Computed values

At the PET-MAD-S 1.6 (machine-learned potential) level, InB4As5 in Imm2 shows a volume of 15.9 Å³ per atom. At the SevenNet-0 (machine-learned potential) level, CaNbNO2 in I4cm shows a volume of 12.8 Å³ per atom. According to HSE06 hybrid DFT, KNaS in P63/mmc has a volume of 25.9 Å³ per atom. According to r2SCAN meta-GGA, MgLa2ZrO6 in C2/m has a mean distance from the Zr site to its 6 nearest neighbours of 2.088 Å. At the r2SCAN meta-GGA level, ordered In0.625Al0.375N in Cm shows a lattice constant a of 22.06 Å, a lattice constant b of 3.347 Å, a lattice constant c of 5.852 Å, a density of 5.919 g/cm³, a mean distance to the nearest neighbour of 1.987 Å and a β of the conventional cell of 95.11 °. According to PET-MAD-S 1.6 (machine-learned potential), ordered Ge0.6875Si0.3125 in P3m1 has a volume of 22.0 Å³ per atom. At the r2SCAN meta-GGA level, ordered LiIn0.5Ga0.5Te2 in I-4 (at 8 GPa) shows a lowest optical phonon at the zone centre (negative if imaginary) of 25.82 cm⁻¹, a mean electronic relative permittivity of 7.027, a long-wavelength refractive index (mean over directions) of 2.651 and a birefringence (extraordinary less ordinary index) of 0.034. At the SCAN level, BaHfRuAs2 in I-4m2 (on the lattice of BaTaRuAs2) shows a density of states within about 0.2 eV of the Fermi level of 0.479 states/eV per atom. According to WC, YGaO3 in R-3c has an energy of formation of -2.75 eV per atom. According to SevenNet-0 (machine-learned potential), LaLiSTe in R-3m (+0.75% biaxial strain in the (10-10) plane) has a lowest optical phonon at the zone centre (negative if imaginary) of 48.49 cm⁻¹. According to HSE06 hybrid DFT, SrAg2PbGe in Imm2 has a density of states within about 0.2 eV of the Fermi level of 0.271 states/eV per atom, a shear modulus (Hill average) of 27.20 GPa, a Young's modulus (Hill average) of 69.23 GPa, a Poisson's ratio (Hill average) of 0.273, a longitudinal speed of sound in a polycrystal of 3.330 km/s and a transverse speed of sound in a polycrystal of 1.862 km/s. At the r2SCAN meta-GGA level, Pd3Au2Sn in P2/m shows a lattice constant a of 4.227 Å, a lattice constant b of 3.840 Å, a lattice constant c of 6.487 Å, a density of 13.87 g/cm³, a mean distance to the nearest neighbour of 2.788 Å and a mean distance from Au to its 12 nearest neighbours of 2.873 Å.